Simulation summary

Formula; Space group; System; Method; Remark; Conduction-band effective mass [m₀]
C2H8N6NiS2; P2_1/c, no. 14; under an applied pressure of 4 GPa; MGGAC; doubtful; 5.26
CO2; P4_2/mnm, no. 136; under an applied pressure of 1 GPa; r2SCAN+rVV10; -; 0.74
Sn2SeTe; -; sheet, -1% biaxial strain in its plane; LDA; -; 0.14
RbAlS2; Ama2; -; LDA; -; 0.34
Al3AsP2; P3m1, no. 156; -; PBEsol; -; 0.32
C9F5N; P-1; -; rVV10; -; 1.58
Br2CsH; I4/mcm, no. 140; sheared by +2.25% between the [110] and [001] axes; r²SCAN; -; 0.38
Ag2Bi2Ca2S3Se3; Pm, no. 6; -; PBEsol; doubtful; 0.36
BrCl6CsCuK; P4/nmm, no. 129; -; PBEsol; -; 0.23
MgPo4Zn3; P-43m, no. 215; -; r²SCAN; -; 0.03
Cu2In2O5Se2Sr3; I4/mmm, no. 139; -; PBEsol; doubtful: the gap is so narrow that the bands may be inverted; 0.09
AsCa2Cs2P; P4mm, no. 99; -; PBEsol; -; 0.51
Li2Lu2Pd2PbSi; R3m; -; r²SCAN; -; 0.36
BeCd2Se2Te; P3m1, no. 156; lattice fixed to that of BeZn2Se2Te; HSE06; -; 0.16
S; Cmcm, no. 63; under an applied pressure of 4.5 GPa; TASK; -; 0.53
ZrMo2Se8; P-3m1; -; r2SCAN+D3(BJ); -; 0.72
BiHInRb; P3m1, no. 156; -; TASK; -; 0.06
Lu2CCl2; R-3m; at 1 GPa; TASK; -; 0.53
Ba3HfO7Sn; I4mm, no. 107; -; r²SCAN; -; 0.53
Li2Na2O2S2Zr; C2/m, no. 12; -; r²SCAN; -; 1.64
C10H11NTe; P-1, no. 2; under an applied pressure of 4 GPa; r2SCAN+D3(BJ); doubtful; 2.33
Ga2In4SSe5; P3m1, no. 156; under an applied pressure of 6 GPa; rev-vdW-DF2; -; 0.08
SrTe4Y2; P2/m, no. 10; -; WC; -; 0.32
K2S4SrZn2; C2/m, no. 12; -; PBEsol; -; 0.28